DFT results

## 5-fold site of α-AlF3(01-12), ligand transfer F* + SiCl2(CH3)2 → Cl* + SiFCl(CH3)2, which hands Cl to a top Al atom (originally bonded to 5 F), 1.92 nm² cell
r2SCAN+rVV10 results
remark: not checked against measurements
energy of the most strongly bound state found relative to the separated reactants: -1.72 eV